| Crystal | Symmetry | Theory | Remark | Result |
|---|---|---|---|---|
| MnNi2 | I4/mmm | MEAM (force field) | not the ground state; without LO-TO splitting | highest zone-center phonon 265 cm⁻¹ |
| Al5Co2Pt3 | Cmmm, No. 65 | r²SCAN | - | magnetic moment 0.22 μB per atom |